First-principles data

- BaMg5Sb4 in P-3m1, hole transport: HSE06+SOC highest power factor over relaxation time (with a coefficient of at least 100 microvolt per K, 300 K) 2.6 ×10¹⁰ W/(m K² s)
- AgInSiS4 in I-4: r2SCAN elastic constant (C16) -0.5 GPa
- SrLaCoO4 in I4mm, at 600 K: r²SCAN+U median free path (heat carriers) 18 nm, median speed (heat carriers) 3.4 km/s, median lifetime (heat carriers) 4.0 ps
- antifluorite Li6CoO4: HSE06 electronic permittivity 3.02, refractive index 1.74, birefringence 0.040, reflectance below the gap 0.073, electronic polarisability 9.38 Å³ per formula unit
- ottemannite Sn2S3 in Pnma: r²SCAN and r²SCAN+rVV10 static permittivity 19.0
- Nb2Rh2InSb in I-42d, hole transport: r²SCAN+SOC (remark: The undoped crystal's own electrons and holes change the coefficient by 10 μV/K or more up to 10¹⁸ per cm³ at 600 K and up to 10¹⁹ at 900 K, and the second set's often at heavier doping and lower temperature too. Those values hang on the gap, and on giving electrons and holes the same relaxation time. HSE06 gives these bands a gap of 0.82 eV) Seebeck coefficient at 900 K (doping 1e+18 per cm³) 4 μV/K, Seebeck coefficient at 900 K (doping 1e+19 per cm³) 247 μV/K, Seebeck coefficient at 900 K (doping 1e+20 per cm³) 235 μV/K, Seebeck coefficient at 900 K (doping 1e+21 per cm³) 102 μV/K
- monoclinic CaC2-III, CB electrons: r²SCAN+SOC Seebeck coefficient at 900 K (doping 1e+18 per cm³) -635 μV/K, Seebeck coefficient at 900 K (doping 1e+19 per cm³) -437 μV/K, Seebeck coefficient at 900 K (doping 1e+20 per cm³) -244 μV/K, Seebeck coefficient at 900 K (doping 1e+21 per cm³) -87 μV/K
- HgO in P3221, at 300 K: r²SCAN+rVV10 lattice thermal conductivity 1.9 W/(m K), isotopically pure lattice thermal conductivity 1.9 W/(m K), lattice thermal conductivity in 100 nm grains 1.7 W/(m K), lattice thermal diffusivity 0.86 mm²/s, isochoric heat capacity 2.22 MJ/(m³ K), heat capacity weighted anharmonic linewidth percent of frequency 2.7
- Cs2PdH4 in P42/mnm: r²SCAN and r²SCAN+rVV10 highest polar longitudinal frequency 1564 cm-1
- Sr2H3I in P-3m1, holes: r²SCAN+SOC Seebeck coefficient at 600 K (doping 1e+18 per cm³) 536 μV/K, Seebeck coefficient at 600 K (doping 1e+19 per cm³) 340 μV/K, Seebeck coefficient at 600 K (doping 1e+20 per cm³) 153 μV/K
- AgCuZnSiTe4 in I-4, at T = 300 K: r²SCAN+rVV10 frequency below which heat is carried (50%) 28 cm-1, frequency below which heat is carried (90%) 82 cm-1
- Cu6ZnGa in P-6m2: r2SCAN electron phonon coupling lambda 0.24, three lowest branches share of lambda 24 %, superconducting temperature 0.00 K, superconducting temperature anisotropic 0.00 K, Sommerfeld coefficient with phonon enhancement 6.4 mJ/(K² mol of formula units), states of both spins at Fermi level 0.27 per eV per atom